Computed values

Crystal; Symmetry; Case; Theory; Result
ordered W0.75Mo0.25S2; P-6m2; T = 600 K; r2SCAN+rVV10; "κL 59 W m⁻¹ K⁻¹; phonon thermal conductivity of the isotopically pure crystal 67 W m⁻¹ K⁻¹; polycrystalline lattice thermal conductivity (100 nm grain size) 23 W m⁻¹ K⁻¹; thermal diffusivity of the lattice 27 mm²/s; constant-volume volumetric heat capacity ρc_v 2.19 MJ/(m³ K); heat-capacity-weighted anharmonic phonon linewidth as a percentage of frequency 0.35"
K2Se2O7; C2/c; -; r2SCAN; "vibrational free energy F_vib at T = 50 K 65 meV per atom; vibrational free energy F_vib at T = 100 K 61 meV per atom; vibrational free energy F_vib at T = 200 K 46 meV per atom; vibrational free energy F_vib at T = 298 K 23 meV per atom; vibrational free energy F_vib at T = 600 K -84 meV per atom; vibrational free energy F_vib at T = 1000 K -280 meV per atom"